GeSi3O8 [Pmmm] by PBEsol+D3(BJ) (remark: doubtful: it includes the strain energy of another functional's geometry) → energy relative to the Immm ordering 8.004 meV atom⁻¹